Q: What does HSE06 give for the (010) surface of MnFe2Co3 (Cmmm) (8.0 Å film)?
A: The magnetic moment per atom is 2.57 Bohr magnetons per atom.

Q: What does HSE06 give for a slab cut parallel to the (010) plane of Co1 Fe1 Si1 (with a thickness of about 7 Å)?
A: The magnetic moment per atom is 1.40 Bohr magnetons per atom.

Q: What does HSE06 give for the (110) surface of MnCo2Al3 (P4/mmm) (4.0 Å film)?
A: The magnetic moment per atom is 1.23 Bohr magnetons per atom.

Q: What does r²SCAN give for Mn1 Si1 Sr1 (#129)?
A: The magnetic moment per atom is 0.82 Bohr magnetons per atom.

Q: What does r²SCAN give for the (001) facet of clinopyroxene cobalt metagermanate (9.9 Å thin film)?
A: The magnetic moment per atom is 0.60 Bohr magnetons per atom.

Task: estimate the vdW-DF result for the (100) facet of Fe2 Pd5 Pt2 (#12) (8.2 Å thin film).
Answer: magnetic moment per atom 0.97 Bohr magnetons per atom

Q: What does r²SCAN+D3(BJ)-ATM give for the (001) facet of Al1 F5 V1 (#71) (3.8 Å thin film)?
A: The magnetic moment per atom is 0.43 Bohr magnetons per atom.

Q: What does PBEsol give for the (110) surface of Fe7Ga3 (C2/m) (10.5 Å film)?
A: The magnetic moment per atom is 1.57 Bohr magnetons per atom.

Q: What does r²SCAN give for the (11-20) facet of Cu1 F6 Li1 Na1 (#149) (5.0 Å thin film)?
A: The magnetic moment per atom is 0.11 Bohr magnetons per atom.

Task: estimate the r²SCAN result for the (10-10) facet of Cu4 Ge2 Mn3 (#189) (17.9 Å thin film).
Answer: magnetic moment per atom 1.25 Bohr magnetons per atom

Task: estimate the HSE06 result for a (10-10) film of FePt2 (about 15 Å thick, with Mn for the outermost Fe).
Answer: magnetic moment per atom 1.47 Bohr magnetons per atom

Q: What does MS0 give for a slab cut parallel to the (001) plane of Au1 Ni1 (thickness of about 14 Å, with substitution of the outermost Au by Ag)?
A: The magnetic moment per atom is 0.35 Bohr magnetons per atom.

Q: What does SCAN+rVV10 give for a nanosheet of Cl2 Mn1 O2 Sn2 (#12) (2-layer slab) (remark: not the ground state)?
A: The magnetic moment per atom is 0.71 Bohr magnetons per atom.

Q: What does PBEsol give for the (100) facet of Ce2 Cu2 Mg1 (#127) (3.9 Å thin film)?
A: The magnetic moment per atom is 0.47 Bohr magnetons per atom.

Q: What does HISS give for the (100) facet of Ag1 K2 Se4 V1 (#70) (4.4 Å thin film)?
A: The magnetic moment per atom is 0.25 Bohr magnetons per atom.

Q: What does PBEsol give for the (10-10) facet of Co2 Ru3 (#164) (9.1 Å thin film)?
A: The magnetic moment per atom is 0.59 Bohr magnetons per atom.